When In3Co2 [P-3m1] is calculated with PBEsol, the mean density of states in a window of roughly ±0.4 eV centred on E_F is 1.004 states/eV per atom and the largest local spin magnetic moment μ_spin is 0.350 μ_B.